crystal	system	method	energy of substitution [eV]
Chevrel-phase Mo3Te4	substitutional Hf on the Mo site, 1 out of 12	r2SCAN meta-GGA	-0.73